First-principles data

Ca4Cs2KRbSb4 (I4mm) was studied in r2SCAN, where its E_f equals -1.0 eV/atom.
AgAu3Cs4 (Pmm2) was studied in PBEsol, where its E_f equals -0.1 eV/atom.
Within PBEsol, GaSbSSe3 (P1) is found to have an E_f of -0.2 eV/atom.
Within r2SCAN, Al2Na2SSe3 (C2) is found to have an E_f of -1.3 eV/atom.
Within TPSS, IrWO4 (I41md) (remark: doubtful: it includes the strain energy of another functional's geometry) is found to have an E_f of -1.3 eV/atom.
Within LAK, Cd2ZnSeTe2 (I-4m2) is found to have an E_f of -0.7 eV/atom.
Within r2SCAN, FeInRh2 (P4/mmm) is found to have an E_f of -0.4 eV/atom.
Within r2SCAN+D3(BJ), AcO6SSc (P312) is found to have an E_f of -2.6 eV/atom.
NbPt4 (I4/m) was studied in MS0 (remark: doubtful: it includes the strain energy of another functional's geometry), where its E_f equals -0.6 eV/atom.
LiInS2 (P-4m2) was studied in PBEsol, where its E_f equals -0.9 eV/atom.
BNZr3 (R-3) was studied in HSE06, where its E_f equals -0.9 eV/atom.
Within LDA, Cl2HgO2Sn2 (C2/m) (remark: doubtful: it relaxed to a cell whose proportions differ from the given one's by over 8%) is found to have an E_f of -1.4 eV/atom.
AlIn3Pd2 (Pn-3m) was studied in TPSS (remark: doubtful: it includes the strain energy of another functional's geometry), where its E_f equals -0.3 eV/atom.
AgAl2B6 (P6/mmm) was studied in r2SCAN, where its E_f equals 0.2 eV/atom.
BrSbSr2 (R-3m) was studied in PET-OMAD-S (machine-learned potential), where its E_f equals -1.5 eV/atom.
Within PBEsol+SOC, Ge4SSeTe2 (R-3m) (remark: doubtful: it includes the strain energy of another functional's geometry) is found to have an E_f of -0.2 eV/atom.